DFT results

| compound | case | theory | remark | log10 of the site-normalised net rate (s⁻¹) at 150 °C, parallel reactions not considered | log10 of the site-normalised net rate (s⁻¹) at 250 °C, parallel reactions not considered | log10 of the site-normalised net rate (s⁻¹) at 350 °C, parallel reactions not considered | log10 of the site-normalised net rate (s⁻¹) at 450 °C, parallel reactions not considered |
|---|---|---|---|---|---|---|---|
| Si0.5Ge0.5(100)-(2×1), with one H on each dimer atom | reaction Si-H* + Si3H8 → Si-SiH(SiH3)2* + H2, 1.22 nm² cell, gas at 10 Pa | transition-state theory on r2SCAN+rVV10 | this method missed its lab check on sticking probabilities; one random arrangement of the alloy; with estimated vibrations | -21.1 | -17.0 | -14.3 | -12.2 |